Task: estimate the AM05 result for NbP in No. 109.
Answer: min. optical phonon freq. at Γ (imag. as negative) 181.6 cm⁻¹

Q: What does DFT-PBE give for perovskite-type YRh3B in No. 221 (+4.5% (110) biaxial strain)?
A: The density of states within about 0.2 eV of the Fermi energy is 0.738 states/eV per atom, the elastic strain energy is 53.14 meV per atom and the average in-plane stress (tensile positive) is 11.93 GPa.

Q: What does MACE-MPA-0+D3(BJ) (machine-learned potential) give for 1T-SnSe2 (-1.5% (0001) biaxial strain)?
A: The elastic strain energy is 4.419 meV per atom and the average in-plane stress (tensile positive) is -1.885 GPa.

Q: What does DFT-PBEsol give for GaGe2SbTe5 in P3m1?
A: The density of states within about 0.2 eV of the Fermi energy is 0.301 states/eV per atom.